Computed values

| formula | space group | case | theory | remark | result | measured |
|---|---|---|---|---|---|---|
| Ru | Fm-3m | - | rSCAN | doubtful | mean carrier speed at the Fermi energy 7.111 10⁵ m/s | - |
| GaZn | P-6m2 | on the lattice of CdZn | PBEsol | doubtful | mean carrier speed at the Fermi energy 14.27 10⁵ m/s | - |
| Ru₂GeSi | P4/mmm | +1% biaxial strain in the (110) plane | PBE | doubtful | mean carrier speed at the Fermi energy 7.608 10⁵ m/s | - |
| B32 LiIn | - | - | PBEsol | - | mean carrier speed at the Fermi energy 6.219 10⁵ m/s | - |
| NiCu3 | Pmmm | - | PBE | - | mean carrier speed at the Fermi energy 4.674 10⁵ m/s | - |
| AuGaOS | P3m1 | on the lattice of AgGaOS | PBEsol | doubtful | mean carrier speed at the Fermi energy 2.432 10⁵ m/s | - |
| ZrN | P6₃/mmc | -1.5% biaxial strain in the (11-20) plane, other dimensions held | SCAN | doubtful | mean carrier speed at the Fermi energy 4.825 10⁵ m/s | - |
| MnGeN₂ | P3m1 | +2% biaxial strain in the (0001) plane | PBE | not the ground state | mean carrier speed at the Fermi energy 2.772 10⁵ m/s; highest spin magnetic moment among all atomic sites 2.987 μB; average in-plane stress (tensile positive) 0.523 GPa | unstrained MnGeN2 (Pna21): ordered moment 3.5 μB (for Mn, 298 K) |
| Mg2CeLa | Fm-3m | +1% biaxial strain in the (001) plane | PBEsol | - | mean carrier speed at the Fermi energy 1.114 10⁵ m/s; highest spin magnetic moment among all atomic sites 0.799 μB; ΔE vs. the undeformed cell 0.683 meV atom⁻¹; average in-plane stress (tensile positive) 0.382 GPa | - |
| Mo₂CoNi | Pmmm | - | LDA | doubtful | mean carrier speed at the Fermi energy 3.225 10⁵ m/s | - |
| HfMoN₂ | P-3m1 | - | rev-vdW-DF2 | - | mean carrier speed at the Fermi energy 3.713 10⁵ m/s | - |
| B2 CoAl | Pm-3m | - | RPBE | doubtful | mean carrier speed at the Fermi energy 2.764 10⁵ m/s | - |